Simulation summary

HSE06 gives S_Si-Niᵢ in diamond cubic silicon [Fd3̄m] (remark: S_Si–Ni_i(-1) has rearranged away from the named sites) a (0/−1) CTL above the VBM of 0.99 eV and a (0/−1) CTL below the CBM of 0.16 eV.
r²SCAN predicts that Al_Hf-Y_Zr in ordered Hf₀.₅Zr₀.₅O₂ [Pc] (chemically ordered alloy) (remark: the host may rearrange around Al_Hf–Y_Zr(0)) has a metastable (0/−1) CTL above the VBM of 0.66 eV.
r2SCAN with HSE06 band edges gives a Sb_Sn center in Cu₂ZnSnSe₃S [P1] a (+1/0) CTL above the VBM of 0.55 eV and a (+1/0) CTL below the CBM of 0.36 eV.
HSE06 predicts that an aluminum selenide(010) slab [Cc] (terminated by AlSe₃ over Al, from the bulk band edges) has an electron affinity (EA) of 3.95 eV.
r2SCAN with HSE06 band edges predicts that a V_Mg center in Mg₃WO₆ [R3̄] (at the chemical potential limit most favorable to the defect) has a formation energy for E_F in the middle of the band gap of 1.98 eV.
r²SCAN predicts that a Hᵢ center in rhombohedral perovskite lanthanum aluminate has a (+1/−1) CTL above the VBM of 3.44 eV.
r2SCAN+rVV10 gives the (11-20) surface of Hg2SeS [P3m1] (ending in Hg2SeS over Hg2SeS) a surface energy per unit area of 0.25 J/m².
r²SCAN gives an Y₅Tl₃(101̄1) slab [P6₃/mcm] (terminated by Y over YTl) a tensile surface stress τ averaged over in-plane directions of 0.3 N/m.
r²SCAN gives a SrRh₂O₄(010) slab [Pmmn] (terminated by half a layer of Sr over 2 O) a surface energy per unit area of 1.19 J/m².
r²SCAN gives a TaV₄W(100) slab [F4̄3m] (terminated by 2 V over W) a workfunction of 3.48 eV.
HSE06 predicts that a FeS₆F₂(011) slab [P1̄] (terminated by S over S and F, from the bulk band edges) has an E_vac − E_VBM of 5.74 eV.
r²SCAN gives a WSiO₅(110) slab [C2/c] (terminated by Si over 2 O) a perpendicular relaxation of the outermost silicon atoms away from the slab's central plane of -1.10 Å.
r2SCAN+rVV10 with HSE06 band edges gives a Nb_Ti center in Hf₂TiS₆ [C2/m] (at the chemical potential limit most favorable to the defect) a formation energy for E_F in the middle of the band gap of 0.21 eV.
r2SCAN+rVV10 predicts that an ordered ZnTe₀.₅Se₀.₅(110) slab [I4̄2d] (terminated by Zn over TeSe, from the bulk band edges) has an electron affinity (EA) of 3.84 eV.
r2SCAN with HSE06 band edges gives a S_N center in Y(CN₂)F [P2₁/m] (Wyckoff position 2e at (0.56, 0.25, 0.78)) a 300 K emission peak width (FWHM) for capture of a VBM hole by the 0 charge state of 0.85 eV.
r2SCAN+U predicts that a double perovskite Ba₂CoMoO₆(100) slab (terminated by half a layer of Ba over O) has a tensile surface stress τ averaged over in-plane directions of 2.2 N/m.
r2SCAN+U gives a CoMoF₆(0001) slab [R3̄] (terminated by 3 F over Mo, from the bulk band edges) an E_vac − E_VBM of 7.77 eV.
HSE06 predicts that a Bi₄Sb₂S₉(112̄) slab [C2/c] (terminated by 3 S over 3 S and Bi₄Sb₂, from the bulk band edges) has an E_vac − E_VBM of 5.58 eV.
r2SCAN with HSE06 band edges gives an O_Sb center in half-Heusler TbPtSb (remark: 4f levels left out) a (0/−1) CTL above the VBM of 0.31 eV and a (0/−1) CTL below the CBM of 0.50 eV.
r2SCAN with HSE06 band edges predicts that a V_Si center in CaAl₂SiO₆ [Cc] (remark: further charges may be stable) has an emission FWHM at 300 K for electron capture in charge state -2 of 0.71 eV.
HSE06 gives the (10-12) surface of LaCrTeO6 [P-31c] (ending in 2 O over 2 O and CrTe, from the bulk band edges) an E_vac − E_VBM of 7.31 eV.
r²SCAN gives the (111) face of gupeiite (triiron silicide) (terminated by Fe over Fe and Si and, on the other side, terminated by Fe over Si) a mean surface energy γ of 2.38 J/m² and an isotropic part of the mean tensile surface stress of 0.8 N/m.
r²SCAN predicts that a Na₆ZnSn₂(311̄) slab [C2/m] (terminated by Sn over Na) has a surface energy per unit area of 0.44 J/m².
r²SCAN gives an Ag₄OF₂(100) slab [C2/m] (terminated by half a layer of F over 2 Ag) a tensile surface stress τ averaged over in-plane directions of -0.4 N/m.
r2SCAN with HSE06 band edges predicts that a Li_K center in K₂LiGaF₆ [Fm3̄m] has a zero-phonon line for electron capture in charge state +1 of 7.28 eV, a lattice relaxation energy for electron capture by the +1 charge state of 3.72 eV, a mean phonon energy ħω for electron capture at q = +1 of 39 meV, a Huang–Rhys factor S (lower bound, electron capture, q = +1) of 95.9, a classical activation energy for non-radiative electron capture by a centre of charge +1 of 0.85 eV and a vertical emission energy for radiative electron capture by the +1 state of 3.56 eV.
r²SCAN gives an ordered ZnSn₀.₅Si₀.₅As₂(110) slab [I4̄2m] (terminated by As over 2 Zn and, on the other side, terminated by SnSiAs₂ over As) a mean surface energy γ of 0.81 J/m² and an isotropic part of the mean tensile surface stress of 0.7 N/m.
r²SCAN gives a V_S⁰ center in spinel NiRh₂S₄ (S-rich conditions) a defect formation enthalpy ΔH_f of 2.37 eV.
r2SCAN with HSE06 band edges predicts that a Sc_Hf center in Hf₂(CN₂)N₂ [P3̄m1] has a (+1/−1) CTL above the VBM of 0.46 eV and a (+1/−1) CTL below the CBM of 3.09 eV.
r2SCAN with HSE06 band edges predicts that a Ge_Sb center in marcasite-type ruthenium diantimonide (at the chemical potential limit most favorable to the defect) (remark: further charges may be stable) has a formation energy at the VBM for charge state +1 of 0.67 eV, a formation energy at the VBM for charge state 0 of 0.88 eV and a formation energy at the VBM for charge state -1 of 0.99 eV.
HSE06 predicts that a K_Ba center in CaAl2Si2-type BaCd₂As₂ [P3̄m1] has a (0/−1) CTL above the VBM of 0.01 eV and a (0/−1) CTL below the CBM of 0.97 eV.
HSE06 gives a Li₃AuS₂(010) slab [Ibam] (terminated by Li over S, from the bulk band edges) an electron affinity (EA) of 1.67 eV.
r2SCAN with HSE06 band edges gives a F_S center in AgZn₃InS₅ [P1] (Wyck. 1a, frac. coords. 0.39 0.02 0.99, most defect-favoring growth limit) (remark: further charges may be stable) a formation energy at the VBM for charge state +1 of 0.04 eV and a formation energy at the VBM for charge state -1 of 3.42 eV.